First-principles data

Task: estimate the r²SCAN result for GaSb (space group F-43m) doped with 2.7×10²⁰ cm⁻³ C occupying 1.56% of the Sb sublattice (periodic array of neutral dopants, at the undoped r2SCAN+rVV10 lattice, no spin-orbit coupling) (remark: not checked against measurements).
Answer: dopant scattering potential for holes (rms matrix element times cell volume, between states 0.45 Å⁻¹ apart and 0.22 eV from the band edge) 19 eV Å³

Q: What does r²SCAN give for AlAs (space group F-43m) doped with 6.8×10²⁰ cm⁻³ C occupying 3.12% of the As sublattice (periodic array of neutral dopants, at the undoped r2SCAN lattice, no spin-orbit coupling) (remark: not checked against measurements)?
A: The dopant scattering potential for holes (rms matrix element times cell volume, between states 0.55 Å⁻¹ apart and 0.17 eV from the band edge) is 54 eV Å³.